According to PET-OMAD-S (machine-learned potential), InAg₂Cu₂ (space group Cm) (remark: doubtful: it relaxed to a cell whose proportions differ from the given one's by over 8%) has an enthalpy of formation of 0.0 eV/atom.

According to PBEsol+SOC, PdOsAs (space group F-43m) has an enthalpy of formation of 0.2 eV/atom.

At the r²SCAN level, Al₂CdBa₂O₆ (space group C2/m) shows an enthalpy of formation of -2.6 eV/atom.

At the SCAN level, NbRuIrMo (space group Pmmm) shows an enthalpy of formation of -0.3 eV/atom.

At the PBEsol level, Mo2TaNbC4 (space group Pmm2) shows an enthalpy of formation of -0.3 eV/atom.

According to r2SCAN+D3(BJ)-ATM, VMgGe (space group P4/nmm) has an enthalpy of formation of -0.3 eV/atom.

According to PET-OMAD-S (machine-learned potential), Cd₅SSe₂Te₂ (space group R3m) has an enthalpy of formation of -0.4 eV/atom.

According to LDA, Ga₃Rh₂RuSc₃ (space group P-62m) (remark: doubtful: it includes the strain energy of another functional's geometry) has an enthalpy of formation of -0.8 eV/atom.

According to LDA, NaNS₃ (space group R-3c) (remark: doubtful: it includes the strain energy of another functional's geometry) has an enthalpy of formation of -0.1 eV/atom.

According to r2SCAN+D3(BJ), Sr₂H₄SeS₃ (space group Cm) has an enthalpy of formation of -1.1 eV/atom.

According to PBEsol, K₆Fr₂Te₃Se (space group Fmm2) has an enthalpy of formation of -1.0 eV/atom.

At the SG4 level, InGa5NPAs4 (space group Pmm2) shows an enthalpy of formation of -0.2 eV/atom.

At the HSE06 level, Ga₃Ru₂ (space group I4/mmm) shows an enthalpy of formation of -0.5 eV/atom.

According to r²SCAN, La2ScZrP4 (space group P2/m) has an enthalpy of formation of -1.7 eV/atom.

According to r2SCAN-L, Cu₃Mg₂Si (space group R-3m) has an enthalpy of formation of -0.2 eV/atom.

At the r²SCAN level, HgMgS₂ (space group R3m) shows an enthalpy of formation of -0.9 eV/atom.

According to PET-MAD-S 1.6 (machine-learned potential), RbSe (space group Immm) has an enthalpy of formation of -1.1 eV/atom.

According to r²SCAN, GaZn5 (space group P-6m2) has an enthalpy of formation of 0.1 eV/atom.

At the r2SCAN+rVV10 level, InHg₂CuSe₄ (space group I-4) (remark: doubtful: it includes the strain energy of another functional's geometry) shows an enthalpy of formation of -0.4 eV/atom.

At the TM level, Pb3Se2Te (space group P-3m1) shows an enthalpy of formation of -0.5 eV/atom.

At the HSE06 level, CaSn2S3 (space group I4/mmm) shows an enthalpy of formation of -1.0 eV/atom.

According to LDA, MgAgNaSiTe₄ (space group I-4) (remark: doubtful: it includes the strain energy of another functional's geometry) has an enthalpy of formation of -0.4 eV/atom.

According to r²SCAN, ZnCdMgSe₂S (space group P1) has an enthalpy of formation of -1.1 eV/atom.

According to TM, Sc6Al2NO (space group Fm-3m) has an enthalpy of formation of -1.3 eV/atom.